Simulation summary

| Compound | Space group | Method | Bulk modulus B [GPa] | measured |
|---|---|---|---|---|
| 3C-silicon carbide | F-43m, No. 216 | r²SCAN | 227 | bulk modulus 225 GPa (cubic) |
| Na3BS3 | C2/c | r²SCAN | 23 | - |